First-principles data

DFT-r2SCAN run on CsW3Br3Cl4 [R3], (10-11) surface finished: specific surface energy = 0.1 J m-2
r2SCAN+rVV10 run on Ag3Sr6TlTe14(10-11) surface [#193] (remark: perhaps lowered by a distortion) finished: specific surface energy = 0.5 J m-2
DFT-r2SCAN run on IrFeSb5Te(100) surface [#12], no spin finished: specific surface energy = 0.9 J m-2
r2SCAN+U+rVV10 run on V5MnCl12(10-2) surface [#12] finished: specific surface energy = 0.5 J m-2